Simulation summary

| crystal | space group | system | method | remark | result |
|---|---|---|---|---|---|
| SnGe7Si4 | P3m1, no. 156 | point defect P_Si (next to 1 Si and 3 Sn), 25% P substitution | r²SCAN | - | calculated gap between filled and empty levels 0.000 eV |
| PbSnSTe | R3m | Bi substituting for Te, 1 in 7 | GGA-PBE | - | calculated gap between filled and empty levels 0.000 eV; calculated widest gap near the Fermi level 0.218 eV |
| HfTi3O8 | Cm | N substituting for O (site 2 of 8), 6.25% N | HSE06+D3(BJ) | - | calculated gap between filled and empty levels 2.224 eV; net spin moment of the cell 1 μB; largest spin moment on one atom 0.570 μB |
| iridium triantimonide (IrSb3) | Im-3, no. 204 | - | GGA-PBEsol | - | calculated gap between filled and empty levels 0.183 eV; calculated widest gap near the Fermi level 0.233 eV |
| MgSiP2O8 | Amm2 | neutral O interstitial, 24-atom cell | HSE | - | calculated gap between filled and empty levels 3.010 eV |
| InAl2P3 | P3m1, no. 156 | neutral point defect In_i, 24-atom simulation cell | r2SCAN+D3(BJ) | - | calculated gap between filled and empty levels 0.000 eV |
| GeSi9 | R3m, no. 160 | neutral point defect Vac_Si (site 1 of 9), 30-atom simulation cell | r2SCAN+rVV10 | - | calculated gap between filled and empty levels 0.000 eV |
| LiMnVO4 | Cmcm, no. 63 | point defect N_O (4-fold site), 4.17% N substitution | GGA-PBEsol | not the ground state | calculated gap between filled and empty levels 0.110 eV |
| zinc telluride (ZnTe) | I-4m2, no. 119 | point defect Cl_Te, 25% Cl doping, +1.2% biaxial strain in the (001) plane | PBE0 | - | calculated gap between filled and empty levels 0.000 eV |
| cesium tetrafluorobromate (CsBrF4) | C2/m, no. 12 | point defect Se_Br (site 2 of 2), site fraction 1/4 | HSE06@PBE | - | calculated gap between filled and empty levels 2.644 eV; net spin moment of the cell 1 μB; largest spin moment on one atom 0.343 μB |
| Ga2AsSb | Pmm2 | neutral Ga vacancy (next to 3 As and 1 Sb), 24-atom cell | PBE+D3(BJ) | - | calculated gap between filled and empty levels 0.000 eV |
| InGaAsSb | R3m, no. 160 | neutral point defect Ga_Sb, 28-atom simulation cell | GGA-PBEsol | - | calculated gap between filled and empty levels 0.000 eV |
| Ge2SbAsTe5 | P3m1, no. 156 | - | r2SCAN+rVV10 | - | calculated gap between filled and empty levels 0.109 eV |
| CdHgSeTe | R3m, no. 160 | - | r²SCAN | - | calculated gap between filled and empty levels 0.000 eV |
| ZnCd3O4 | P-43m | Cu substituting for Zn, 1 in 4 | WC | - | calculated gap between filled and empty levels 0.000 eV |
| In3PAs2 | P3m1, no. 156 | neutral point defect Vac_In (next to 1 As and 3 P), 24-atom simulation cell | GGA-PBE | - | calculated gap between filled and empty levels 0.000 eV |